Calculated properties

With r²SCAN, we obtain for F added to a threefold-coordinated Si atom (bonded to three C) near the 4H-SiC(11-20)–SiO2 interface (0.8 Å into the 4H-SiC from interface 1) (remark: one site in one model; one charge is only metastable; a lower structure may be missing; the same calculation in HSE06 missed its lab check) a trap energy ET − EV for the +2/+1 transition, with EV of 4H-SiC of -0.28 eV.